When the asymmetric 40.5° grain boundary (5 -14 3)/(-5 -13 6) (Σ23) in fcc Ag is calculated with r2SCAN, the areal excess volume is 0.35 angstrom.